Formula; Space group; System; Theory; Remark; Result
Fe6Ga2B; P31m; neutral Ga vacancy, 27-atom cell; HISS; -; "density of states within about 0.4 eV of the Fermi level 0.196 states/eV per atom; spin polarisation near the Fermi level -34.78 %; largest spin moment on one atom 3.152 μB"
Pb4Cd2SnTe7; #8; Ag atom occupying a Pb lattice site (AgPb) (site 2 of 4), 1 in 12; DFT (LDA); -; substitution energy 0.95 eV
SrRh4P3; #123; neutral vacancy on the Sr sublattice (VSr), 32-atom cell, from the pure elements; hybrid DFT (HSE06); doubtful: it includes the strain energy of another functional's geometry; defect formation energy 3.30 eV
Ni3Sn2; R-3m; -; SevenNet-l3i5 (machine-learned potential); -; lowest optical phonon at the zone centre (negative if imaginary) 82.21 cm⁻¹
In3Se3S; R-3m; -; PET-MAD-S 1.6 (machine-learned potential); -; bulk modulus 55 GPa
MgBi2F12; P-1; sheet, 2 layers; PET-MAD-S 1.6+D3(BJ) (machine-learned potential); -; cleavage energy 0.32 J/m2
La4H3F9; #8; -; hybrid DFT (HSE06); -; computed band gap 5.95 eV
Zr4VN4; #87; -; DFT (r2SCAN); -; "lattice constant a 7.013 Å; lattice constant c 4.608 Å; density 6.915 g/cm³; mean distance to the nearest neighbour 2.172 Å; shortest distance between two atoms 2.158 Å"
Rh2Co3(11-20); #166; 10.3 Å film; DFT (r2SCAN); -; surface energy 2.32 J/m2
PdAg3; -; (100) film, about 12 Å thick ({0001} on the underlying hexagonal axes), with Au for the outermost Ag; DFT-PBEsol; -; computed band gap 0.00 eV
LaCoAs2; #129; -; r2SCAN+rVV10; -; "density of states within about 0.4 eV of the Fermi level 0.580 states/eV per atom; spin polarisation near the Fermi level 5.99 %; largest spin moment on one atom 0.816 μB"
RbCsAu4As2; F222; -; revPBE0; -; "onset of strong absorption (10 per μm) 2.497 eV; reflectance at 589 nm 30.26 %; extinction coefficient at 589 nm 0.001; refractive index at 193 nm 1.335; extinction coefficient at 193 nm 1.301"